Calculations on SnS-type monolayer SnS (at -1% biaxial strain, uniform polarization reversal at fixed lattice, s is the path length over all atoms) with r²SCAN+rVV10 (remark: not checked against measurements) yield an energy at s = 0.13 Å relative to the initial state of 19.0 meV per 4-atom cell, an energy at s = 0.27 Å relative to the initial state of 60.6 meV per 4-atom cell, an energy at s = 0.41 Å relative to the initial state of 79.3 meV per 4-atom cell, an energy at s = 0.54 Å relative to the initial state of 71.0 meV per 4-atom cell and an energy at s = 0.68 Å relative to the initial state of 64.1 meV per 4-atom cell.